First-principles data

C-type Y2O3, H_{i}–Ca_{Y} pair, charge -1, spin 1/2, on the Y site with 6 O at a mean 2.28 Å, about C1 symmetry, nucleus: Y with 6 O at 2.24 to 2.33 Å and 1 H at 2.32 Å, 2.32 Å from the atom with the most spin by PBEsol on HSE06 geometries (remark: this charge is never the stable one; the isotropic part lacks core polarization) => isotropic part of the ⁸⁹Y hyperfine tensor 6.79 MHz, anisotropic ⁸⁹Y hyperfine parameter b (A∥ = a + 2b) -0.34 MHz